1. rhombohedral FeMn3Hf2 in #166: SevenNet-l3i5 (machine-learned potential) bulk modulus 154 GPa
2. cubic Al2Ni in #225: PBEsol bulk modulus 121 GPa
3. rhombohedral InHfS2 in #166: PET-OMat-S (machine-learned potential) bulk modulus 39 GPa
4. tetragonal Ag2LiSbSe4 in #111: AM05 bulk modulus 11 GPa